Simulation summary

SiMe3(OEt) adsorbed on amorphous SiO2 with 4.1 F per nm², 0.69 intact molecules per nm² / r²SCAN+rVV10 (remark: one small patch, and a learned potential made the glass; the surface is metastable, as it has a lower form) / min. nonbonded d(H···Si), H in adsorbate, Si in surface 2.90 Å
Hf(NEtMe)4 adsorbed on Si(110), with one H on each top Si atom, coverage 0.60 per nm², intact / r²SCAN+rVV10 / min. nonbonded d(H···Si), H in adsorbate, Si in surface 2.93 Å / largest-magnitude change in Hf-N bond length on adsorption (signed) 0.023 Å